{"compound": "TiO₂", "space_group": "P2₁/m", "method": "r2SCAN meta-GGA", "formation energy from the elements [eV/atom]": -3.2, "observed": "TiO2 (rutile, P42/mnm): formation enthalpy = -944 kJ/mol (298 K)"}
{"compound": "SrCu₂O₄", "space_group": "Pbcm", "method": "HSE06 hybrid DFT", "formation energy from the elements [eV/atom]": -1.2}
{"compound": "CuAlTeS", "space_group": "Cc", "method": "r2SCAN meta-GGA", "formation energy from the elements [eV/atom]": -0.7}
{"compound": "MgZn3AlAsS4", "space_group": "P1", "method": "r2SCAN meta-GGA", "formation energy from the elements [eV/atom]": -1.0}